Calculated properties

We ran GGA-PBEsol on Ni5CuAu3 (Imm2) and found that its density of states within about 0.4 eV of the Fermi level is 1.448 states/eV per atom, its spin polarisation near the Fermi level is -39.96 %, its largest spin moment on one atom is 0.406 μB and its energy of mixing from Ni5Cu4 and Ni5Au4 in the I4/mmm structure is 4.687 meV/atom.

We ran GGA-PBEsol on a neutral Pt-on-Hf antisite in ScHfPtPd (F-43m) (32-atom cell) and found that its density of states within about 0.4 eV of the Fermi level is 0.650 states/eV per atom.